Calculated properties

## F-terminated monoclinic HfO₂(001) (7.6 bridging F/nm²), surface Hf atom (bonded to 4 O and 2 F, and to N of the adsorbate; 1.0 Å below the adsorbate-free surface's top heavy atom) beside intact adsorbed aniline, adsorption density 0.95 nm⁻²
r2SCAN on r2SCAN+rVV10 geometries results
remark: one of several forms of this termination; the surface is metastable, as it has a lower form
ground-state partial charge on Hf from Bader analysis: 2.64 e
final-state Bader charge of Hf, including the core-hole charge: 2.79 e